Simulation summary

Compound, Space group, System, Method, Remark, Result
β-Si3N4, -, "O–C complex (O(N)–C(Si)), charge -2, C1 symmetry, atom: the defect's O, with 2 Si as neighbours", r²SCAN, -, highest single-atom vibrational wavenumber with all other atoms frozen 1038 1/cm; second-highest vibrational wavenumber from the single-atom partial Hessian (all other atoms frozen) 409 1/cm; Einstein wavenumber along the softest principal axis (all other atoms fixed) 306 1/cm
α-quartz SiO2, P3221, "F–C complex (F(i)–C(O)), charge -1, C1 symmetry, atom: the defect's C, with 1 F and 2 Si as neighbours", r²SCAN, -, highest single-atom vibrational wavenumber with all other atoms frozen 1113 1/cm; second-highest vibrational wavenumber from the single-atom partial Hessian (all other atoms frozen) 813 1/cm; Einstein wavenumber along the softest principal axis (all other atoms fixed) 308 1/cm
4H-SiC, -, "vacancy–F complex (Vac(C)–F(C)), 4H polytype, charge +3, C1 symmetry, atom: the defect's F, with 2 Si as neighbours", RPBE at r2SCAN's lattice, -, highest single-atom vibrational wavenumber with all other atoms frozen 286 1/cm
monoclinic HfO2, P21/c, "O interstitial (O(i)), charge -2, C1 symmetry, atom: the defect's O, with 3 Hf and 4 O as neighbours", RPBE at r2SCAN's lattice, -, highest single-atom vibrational wavenumber with all other atoms frozen 593 1/cm
diamond cubic Si, Fd-3m, "Au on Si's site next to interstitial F, charge -1, C1 but nearly Cs symmetry, atom: the defect's F, with 1 Si as neighbours", r²SCAN, -, highest single-atom vibrational wavenumber with all other atoms frozen 640 1/cm; second-highest vibrational wavenumber from the single-atom partial Hessian (all other atoms frozen) 191 1/cm; Einstein wavenumber along the softest principal axis (all other atoms fixed) 129 1/cm
InGaZnO4, P2/m, "Si–N complex (Si(Ga)–N(O)), Ga and Zn ordered in rows, charge +2, C1 symmetry, atom: the defect's N, with 1 O, 1 Si, 1 Ga and 1 Zn as neighbours", r²SCAN, -, highest single-atom vibrational wavenumber with all other atoms frozen 755 1/cm; second-highest vibrational wavenumber from the single-atom partial Hessian (all other atoms frozen) 528 1/cm; Einstein wavenumber along the softest principal axis (all other atoms fixed) 495 1/cm
wurtzite GaN, P63mc, "N–H complex (N(i)–H(i)), charge 0, C1 symmetry, atom: the defect's N, with 1 N and 2 Ga as neighbours", r²SCAN, -, highest single-atom vibrational wavenumber with all other atoms frozen 867 1/cm; second-highest vibrational wavenumber from the single-atom partial Hessian (all other atoms frozen) 790 1/cm; Einstein wavenumber along the softest principal axis (all other atoms fixed) 338 1/cm
hafnon (HfSiO4), -, "H–H complex (H(i)–H(i)), charge 0, C2 symmetry, atom: one of the defect's two H, with 1 H and 1 Hf as neighbours", r²SCAN, -, highest single-atom vibrational wavenumber with all other atoms frozen 3186 1/cm; second-highest vibrational wavenumber from the single-atom partial Hessian (all other atoms frozen) 1012 1/cm; Einstein wavenumber along the softest principal axis (all other atoms fixed) 830 1/cm
m-ZrO2, -, "C–C complex (C(O)–C(O)), charge +2, at a 3-fold site of O, C1 symmetry, atom: the other of the defect's two C, with 1 C and 3 Zr as neighbours", r²SCAN, the structure may be metastable in r2SCAN, highest single-atom vibrational wavenumber with all other atoms frozen 1375 1/cm; second-highest vibrational wavenumber from the single-atom partial Hessian (all other atoms frozen) 435 1/cm; Einstein wavenumber along the softest principal axis (all other atoms fixed) 380 1/cm
Si2N2O, Cmc21, "C replacing N (C(N)), charge 0, C1 symmetry, atom: the defect's C, with 3 Si as neighbours", RPBE at r2SCAN's lattice, -, highest single-atom vibrational wavenumber with all other atoms frozen 906 1/cm
alpha-Al2O3, -, "H–Ca complex (H(i)–Ca(Al)), charge 0, C1 symmetry, atom: the defect's H, with 1 O as neighbours", r²SCAN, -, highest single-atom vibrational wavenumber with all other atoms frozen 3320 1/cm; second-highest vibrational wavenumber from the single-atom partial Hessian (all other atoms frozen) 1170 1/cm; Einstein wavenumber along the softest principal axis (all other atoms fixed) 640 1/cm